Computed values

1. Al₂PN [Amm2]: LDA theoretical direct band gap 0.214 eV
2. Pb2SBr2 [R-3m]: HSE06 theoretical direct band gap 2.104 eV
3. Cs₂PdHgBr₆ [I4/mmm]: DD-PBE0 theoretical direct band gap 2.497 eV
4. CuAgTlAlS4 [I-4]: HSEsol theoretical direct band gap 1.222 eV
5. ordered In₀.₄Al₀.₆As₀.₈Sb₀.₂ [Imm2], in the Ga₂Al₃As₄Sb lattice: revPBE0 theoretical direct band gap 2.289 eV
6. ordered In₀.₅Ga₀.₅P₀.₂₅Sb₀.₇₅ [P4̄m2]: r2SCANh theoretical direct band gap 0.572 eV
7. ordered Sr₂AlGeAs₀.₅P₀.₅ [Pm]: mTASK theoretical direct band gap 1.482 eV
8. Fr3YLu2S6 [C2/m], at 2 GPa: rMS-RPBEl theoretical direct band gap 2.742 eV
9. BaNiO2 [Cmcm], +2.4% biaxial strain in the (100) plane, other dimensions held: LDA theoretical direct band gap 0.486 eV
10. K₂SeF₂Cl₄ [I4/mmm]: DD-RSH-CAM theoretical direct band gap 5.150 eV
11. RbTe [Pbam], uniaxial [100] strain of +2.4%: PBEsol theoretical direct band gap 0.924 eV
12. AgZnSbO₄ [I4̄], in the AgZnAsO₄ lattice: PBEsol+D3(BJ) theoretical direct band gap 0.523 eV
13. Ti₅Pt₃Ni₂Ge₅ [C2], P = 5 GPa: HSE12 theoretical direct band gap 1.423 eV
14. BaScAgTe₃ [Cmcm]: HSE06 theoretical direct band gap 1.288 eV
15. ordered Rb₀.₅K₀.₅CuH₂ [F4̄3m]: r2SCAN0 theoretical direct band gap 4.802 eV
16. Mg4SnSe5 [R-3m]: r2SCAN0 theoretical direct band gap 2.909 eV
17. Bi₂WO₆ [Aea2]: GLLB-SC theoretical direct band gap 3.759 eV
18. C2H4FNO [P-1]: HSE06+D3(BJ) theoretical direct band gap 6.483 eV
19. TiP2O6F2 [P-3], at 1 GPa: CAM-B3LYP theoretical direct band gap 7.794 eV
20. SrTa₂Sb₂O₁₁ [Cm]: rSCAN theoretical direct band gap 2.681 eV
21. chalcopyrite ZnSnP2 [I-42d]: HSE06 theoretical direct band gap 1.727 eV [experimental value: band gap = 1.66 eV]
22. Zn₄O₃Se [I4̄2m], in the Zn₄O₃S lattice: r2SCAN theoretical direct band gap 1.057 eV
23. SnH₃Cl [Cmc2₁]: HSE12 theoretical direct band gap 6.289 eV, hole effective mass (harmonic mean over directions) 1.640 m_0
24. ordered In₀.₂₅Al₀.₇₅As₀.₂₅P₀.₂₅Sb₀.₅ [I2₁2₁2₁]: GW (G0W0@r2SCAN) theoretical direct band gap 1.852 eV